r²SCAN predicts that CaLaCo4Si2 [P-6m2] has a bulk modulus of 92 GPa.

r²SCAN predicts that KH4C2PO6 [P21] has a bulk modulus of 20 GPa.

r2SCAN+rVV10 predicts that Ag2TeS [No. 36] has a bulk modulus of 50 GPa.

r²SCAN gives Ba2YB18 [P4/mmm] a bulk modulus of 161 GPa.